First-principles data

intermetallic Pt$_2$Pd$_2$Sn(110) (C2/m), thickness t = 10.2 Å | LDA (remark: doubtful: it includes the strain energy of another functional's geometry) | surface energy: 2.06 J/m2
Ir$_{15}$SbSi$_{20}$ (Cm) | HISS | density of states within about 0.4 eV of the Fermi level: 0.135 states/eV per atom
intermetallic VCr$_4$Al (F$\bar{4}$3m), neutral vanadium vacancy (Vac$_{V}$), supercell of 24 atoms | PBEsol | density of states within about 0.4 eV of the Fermi level: 0.863 states/eV per atom
intermetallic Mg$_3$Ir$_2$Cu(100) (Cmmm), thickness t = 8.6 Å | mBEEF (remark: doubtful: it includes the strain energy of another functional's geometry) | surface energy: 1.53 J/m2